First-principles data

formula & case & method & electron affinity [eV] \\
\hline
MgGe2O3 & two-dimensional crystal & PBE+D3(BJ) & 2.1 \\
SbI3 & two-dimensional crystal, isotropic in-plane strain of +0.8% & HSE06@PBE & 3.8 \\
NaInI4 & two-dimensional crystal & RPBE & 4.9 \\
PtO2 & two-dimensional crystal & HSE06@PBE & 5.0 \\